First-principles data

WC predicts that cubic O$_{3}$SYb$_{4}$ (space group Pm$\bar{3}$m, #221) (remark: doubtful: it includes the strain energy of another functional's geometry) has an energy of mixing ΔE$_{mix}$ (reference states: YbO and YbS, both in space group Fm$\bar{3}$m) of 200.7 meV atom⁻¹.